DFT results

formula, symmetry, case, functional, density of states N(E) averaged over approximately E_F ± 0.2 eV [states/eV per atom]
SrMgPtGe2, "I-4m2, tetragonal", "(001) biaxial strain, ε_∥ = +2.25%, ε_⊥ = 0", WC, 0.378